| Crystal | Symmetry | System | Functional | Remark | Local p-channel spin population (PAW-sphere projection) [electrons] |
|---|---|---|---|---|---|
| β-silicon nitride | - | interstitial silicon, charge -3, spin 1/2, about C3h symmetry, nucleus: N with 3 Si at 1.70 to 1.81 Å, 3.01 Å from the atom with the most spin, mean of 6 alike | HSE06 | - | 0.018 |
| θ-aluminum oxide | No. 12 | oxygen vacancy, charge -1, spin 1/2, on the O site with 3 Al at a mean 1.79 Å, about Cs symmetry, nucleus: O with 3 Al at 1.81 to 1.86 Å, 4.18 Å from the atom with the most spin, mean of 2 alike | HSE06 | - | 0.014 |
| α-quartz SiO2 | P3221 | B on Si's site next to C on O's site, charge 0, spin 1/2, about C1 symmetry, nucleus: O with 2 Si at 1.61 to 1.62 Å, 2.79 Å from the atom with the most spin | HSE06 | - | 0.010 |
| IGZO | No. 10 | phosphorus on the oxygen site, Ga and Zn ordered in rows, charge 0, spin 1/2, on the O site with 2 Ga and 2 Zn at a mean 2.03 Å, about Cs symmetry, nucleus: O with 2 Ga at 1.86 to 1.87 Å and 1 Zn at 2.04 Å, 2.96 Å from the atom with the most spin | HSE06 | this charge is never the stable one | 0.031 |
| Si2N2O | Cmc21 | O on N's site, charge 0, spin 1/2, about C1 symmetry, nucleus: O with 2 Si at 1.62 to 1.63 Å, 4.4 Å from the atom with the most spin | HSE06 | this charge is never the stable one | 0.003 |
| monoclinic HfO2 | P21/c | F on O's site next to a vacancy of O, charge -2, spin 1/2, on the O site with 4 Hf at a mean 2.20 Å and the O site with 3 Hf at a mean 2.08 Å, about C1 symmetry, nucleus: O with 4 Hf at 2.08 to 2.26 Å, 2.13 Å from the atom with the most spin | HSE06 | - | 0.018 |
| bixbyite indium(III) oxide | No. 206 | interstitial nitrogen, charge 0, spin 1/2, about C1 symmetry, nucleus: N with 1 O at 1.34 Å and 3 In at 2.13 to 2.40 Å, part of the defect and with the most spin | HSE06 | - | 0.355 |
| monoclinic ZrO2 | P21/c | Mg on Zr's site, charge -1, spin 1/2, about C1 symmetry, nucleus: O with 3 Zr at 2.03 to 2.18 Å, 2.87 Å from the atom with the most spin | HSE06 | this charge is never the stable one | 0.027 |
| HfZrO4 | Pc | La on Zr's site, polar orthorhombic phase, Hf and Zr in alternate (001) planes, charge +2, spin 3/2, about C1 symmetry, nucleus: O with 1 O at 2.09 Å, 2 Zr at 2.20 to 2.27 Å and 2 Hf at 2.21 to 2.32 Å, 6.37 Å from the atom with the most spin | HSE06 | a lower, rearranged state exists; the ground state is unsure; the defect's images may have set the spin's place | 0.339 |
| wurtzite GaN | P63mc | Na on Ga's site, charge 0, spin 1, about Cs symmetry, nucleus: N with 3 Ga at 1.87 to 1.88 Å and 1 Na at 2.18 Å, 3.64 Å from the atom with the most spin | HSE06 | - | 0.041 |
| anatase (titania) | - | iron on the titanium site, charge +1, spin 3/2, about D2d symmetry, nucleus: O with 1 Fe at 1.86 Å and 2 Ti at 2.01 to 2.02 Å, 1.86 Å from the atom with the most spin, mean of 4 alike | HSE06 | a lower, rearranged state exists | 0.007 |
| α-quartz GeO2 | P3121 | vacancy of O next to a vacancy of O, charge -1, spin 1/2, about C2 symmetry, nucleus: O with 2 Ge at 1.72 to 1.81 Å, 4.15 Å from the atom with the most spin, mean of 2 alike | HSE06 | - | 0.040 |
| hafnium orthosilicate | No. 141 | oxygen–silicon divacancy, charge -3, spin 1/2, about Cs symmetry, nucleus: O with 1 Si at 1.63 Å and 2 Hf at 2.19 Å, 2.19 Å from the atom with the most spin | HSE06 | - | -0.002 |
| β-gallium(III) oxide | No. 12 | carbon on the oxygen site neighboring fluorine on the oxygen site, charge 0, spin 1/2, on the O site with 3 Ga at a mean 1.91 Å and the O site with 3 Ga at a mean 1.87 Å, about C1 symmetry, nucleus: O with 3 Ga at 1.87 to 1.93 Å, 3.04 Å from the atom with the most spin | HSE06 | this charge is never the stable one | 0.009 |